* trigonal ScZr3C2Te2 [#156]: r2SCAN meta-GGA elastic constant (C11) 240 GPa, elastic constant (C12) 68.5 GPa, elastic constant (C13) 80.3 GPa, elastic constant (C33) 252 GPa, elastic constant (C44) 103 GPa, elastic constant (C14) 1.7 GPa
* orthorhombic TiNb5Mn6 [#71]: r2SCAN meta-GGA elastic constant (C44) 75.8 GPa, elastic constant (C55) 167 GPa, elastic constant (C66) 75.3 GPa
* triclinic Ag2CrF8 [#2]: r2SCAN meta-GGA elastic constant (C44) 10.6 GPa, elastic constant (C55) 12.6 GPa, elastic constant (C66) 5.6 GPa, elastic constant (C14) -3.4 GPa, elastic constant (C15) 1.1 GPa, elastic constant (C16) -0.3 GPa
* Na2Ca3B5O8(SO4)2(OH)2Cl [C2/c]: r2SCAN meta-GGA elastic constant (C44) 30.1 GPa, elastic constant (C55) 36.9 GPa, elastic constant (C66) 58.5 GPa, elastic constant (C15) 10.6 GPa, elastic constant (C25) -3.0 GPa, elastic constant (C35) 2.9 GPa
* triclinic Ba6Nb5S17 [#1]: r2SCAN+rVV10 elastic constant (C44) 20.5 GPa, elastic constant (C55) 20.3 GPa, elastic constant (C66) 25.8 GPa, elastic constant (C14) 7.0 GPa, elastic constant (C15) 0.1 GPa, elastic constant (C16) 2.7 GPa
* Ca3Rh4Ge4 [I-43m]: r2SCAN meta-GGA elastic constant (C11) 173 GPa, elastic constant (C12) 81.8 GPa, elastic constant (C44) 38.4 GPa
* ZrRh6Zn5 [Cmmm]: r2SCAN meta-GGA elastic constant (C44) 100 GPa, elastic constant (C55) 94.8 GPa, elastic constant (C66) 54.7 GPa
* orthorhombic LaSiF [#63]: r2SCAN meta-GGA elastic constant (C44) 70.0 GPa, elastic constant (C55) 61.5 GPa, elastic constant (C66) 62.1 GPa
* Heusler Ni2MnSb [Fm-3m]: r2SCAN meta-GGA elastic constant (C11) 154 GPa, elastic constant (C12) 147 GPa, elastic constant (C44) 79.8 GPa
* tetragonal La2MgNi3Sn4 [#115]: r2SCAN meta-GGA elastic constant (C11) 147 GPa, elastic constant (C12) 42.3 GPa, elastic constant (C13) 70.0 GPa, elastic constant (C33) 121 GPa, elastic constant (C44) 42.9 GPa, elastic constant (C66) 42.3 GPa
* cubic TaV4Mo [#216]: r2SCAN meta-GGA elastic constant (C11) 333 GPa, elastic constant (C12) 166 GPa, elastic constant (C44) 83.6 GPa
* D88 Zr5Si3: r2SCAN meta-GGA elastic constant (C11) 269 GPa, elastic constant (C12) 93.2 GPa, elastic constant (C13) 58.2 GPa, elastic constant (C33) 246 GPa, elastic constant (C44) 82.3 GPa
* orthorhombic Rh6Zn5Si [#71]: r2SCAN meta-GGA elastic constant (C44) 111 GPa, elastic constant (C55) 68.3 GPa, elastic constant (C66) 109 GPa
* trigonal SrLaCu2As2 [#164]: r2SCAN meta-GGA elastic constant (C11) 165 GPa, elastic constant (C12) 49.3 GPa, elastic constant (C13) 39.0 GPa, elastic constant (C33) 116 GPa, elastic constant (C44) 44.8 GPa, elastic constant (C14) 1.6 GPa
* AgSn3Te4 [I4/mmm]: r2SCAN+rVV10 elastic constant (C11) 114 GPa, elastic constant (C12) 22.6 GPa, elastic constant (C13) 20.4 GPa, elastic constant (C33) 112 GPa, elastic constant (C44) 13.4 GPa, elastic constant (C66) 13.6 GPa
* monoclinic Sr5Rh2Zn5 [#12]: r2SCAN meta-GGA elastic constant (C44) 19.0 GPa, elastic constant (C55) 12.7 GPa, elastic constant (C66) 20.0 GPa, elastic constant (C15) 2.5 GPa, elastic constant (C25) 5.3 GPa, elastic constant (C35) 0.7 GPa
* TaIrGa [P-62m]: r2SCAN meta-GGA elastic constant (C11) 412 GPa, elastic constant (C12) 199 GPa, elastic constant (C13) 145 GPa, elastic constant (C33) 383 GPa, elastic constant (C44) 104 GPa
* monoclinic Ca2NiPtO6 [#14]: r2SCAN+U elastic constant (C11) 207 GPa, elastic constant (C12) 110 GPa, elastic constant (C13) 106 GPa, elastic constant (C22) 216 GPa, elastic constant (C23) 112 GPa, elastic constant (C33) 204 GPa
* tetragonal Ca8AuBi5 [#82]: r2SCAN+rVV10 elastic constant (C16) 0.3 GPa
* monoclinic Zr3AgGa3 [#12]: r2SCAN meta-GGA elastic constant (C44) 89.2 GPa, elastic constant (C55) 69.3 GPa, elastic constant (C66) 80.4 GPa, elastic constant (C15) 4.8 GPa, elastic constant (C25) -1.4 GPa, elastic constant (C35) -0.5 GPa
* ErCuP2 [Pnma]: r2SCAN meta-GGA elastic constant (C11) 179 GPa, elastic constant (C12) 68.6 GPa, elastic constant (C13) 65.0 GPa, elastic constant (C22) 218 GPa, elastic constant (C23) 60.2 GPa, elastic constant (C33) 198 GPa
* orthorhombic Sc2HfS4 [#65]: r2SCAN meta-GGA elastic constant (C44) 46.0 GPa, elastic constant (C55) 70.0 GPa, elastic constant (C66) 41.5 GPa
* orthorhombic Mg2CdTeSe2 [#36]: r2SCAN+rVV10 elastic constant (C11) 68.3 GPa, elastic constant (C12) 39.5 GPa, elastic constant (C13) 33.5 GPa, elastic constant (C22) 67.6 GPa, elastic constant (C23) 33.2 GPa, elastic constant (C33) 77.2 GPa
* double perovskite Ca3OsO6: r2SCAN meta-GGA elastic constant (C46) -3.7 GPa